Simulation summary

Rh<sub>5</sub>Ga<sub>2</sub>As(110) slab [Pbam]; r2SCAN; surface energy: 1.8 J/m²
RuSeS(201) slab [P2<sub>1</sub>3]; r2SCAN; surface energy: 1.4 J/m²